When SbNbS4 (space group P-6m2, no. 187) is calculated with r2SCAN+rVV10, the N(E) within ~0.2 eV of EF is 0.637 states/eV per atom. When NbSnS2Se2 (space group Cm) (+1.8% shear strain between [010] and [100]) is calculated with PBE+D3(BJ), the N(E) within ~0.2 eV of EF is 0.397 states/eV per atom, the E_strain is 0.679 meV per atom and the tangential stress is 0.445 GPa. We ran r2SCAN on ZrTi2N3 (space group Immm, no. 71) and found that its N(E) within ~0.2 eV of EF is 0.412 states/eV per atom. We ran PBE on ordered Ta0.5Nb0.5Co3 (space group P4/mmm, no. 123) (+2% [100] uniaxial strain, lateral dimensions fixed) and found that its N(E) within ~0.2 eV of EF is 0.961 states/eV per atom. We ran LDA on rock-salt SnP (space group Fm-3m, no. 225) and found that its N(E) within ~0.2 eV of EF is 0.302 states/eV per atom and its mean Fermi speed is 14.60 10⁵ m/s. We ran PBEsol on W2Mo5 (space group C2/m, no. 12) (-1.5% [001] uniaxial strain, lateral dimensions fixed) and found that its N(E) within ~0.2 eV of EF is 0.562 states/eV per atom, its E_strain is 5.550 meV per atom and its axial stress under uniaxial loading (tensile positive) is -7.514 GPa. When epsilon-ZrH2 (space group I4/mmm, no. 139) (12 GPa) is calculated with PBEsol, the N(E) within ~0.2 eV of EF is 0.155 states/eV per atom, the direction-averaged Drude plasma frequency is 4.057 eV, the ab-plane unscreened plasma frequency is 3.985 eV, the ħω_p,c is 4.199 eV, the mean ρ0 × λ over crystal directions is 18.77 10⁻¹⁶ Ω m² and the basal-plane ρλ is 19.45 10⁻¹⁶ Ω m². We ran optB88-vdW on ordered HfGe0.5Si0.5Te (space group P-4m2, no. 115) ((001) biaxial strain, ε = +1%) (remark: doubtful) and found that its N(E) within ~0.2 eV of EF is 0.115 states/eV per atom. We ran PBEsol on Li2CdPb (space group Fm-3m, no. 225) and found that its N(E) within ~0.2 eV of EF is 0.325 states/eV per atom, its mean Fermi speed is 10.71 10⁵ m/s, its Hill shear modulus is 18.53 GPa, its Young's modulus (Voigt–Reuss–Hill average) is 47.66 GPa, its single-crystal elastic constant C11 is 46.33 GPa and its single-crystal elastic constant C12 is 32.46 GPa. We ran WC on Tl (space group Fm-3m) and found that its N(E) within ~0.2 eV of EF is 0.545 states/eV per atom and its mean Fermi speed is 11.54 10⁵ m/s. We ran PW91 on YHfCoNi (space group Pmc21) and found that its N(E) within ~0.2 eV of EF is 0.768 states/eV per atom. When cubic Laves phase YAl2 is calculated with PBE (remark: doubtful), the N(E) within ~0.2 eV of EF is 0.591 states/eV per atom.